Formula, Case, Method, Remark, per-cell infrared absorption intensity for light polarized normal to the surface [km/mol]
"hydroxylated α-cristobalite SiO2(101) (single silanols, 4.9 OH/nm²)", "band of the antisymmetric C-H stretch of CH2 bonded to C and N (2 modes per cell) at the reacting site after the step O-SiMe3* + SiH2(NEt2)2 → O-SiH2(NEt2)* + SiMe3(NEt2) (earlier: SiMe3(NMe2) binds at O-H and loses NMe2 as HNMe2), 1.6 nm² surface cell", DFT (PBEsol), not checked against measurements; the product may have lower forms, 2.0